DFT results

DFT-r2SCAN predicts that Ca3Rh4Ga4 (I-43m) has an absorptive part of the interband relative permittivity at 0.5 eV of 100, an absorptive part of the interband relative permittivity at 0.75 eV of 50, an absorptive part of the interband relative permittivity at 1 eV of 43, an absorptive part of the interband relative permittivity at 1.25 eV of 28, an absorptive part of the interband relative permittivity at 1.5 eV of 19 and an absorptive part of the interband relative permittivity at 2 eV of 16.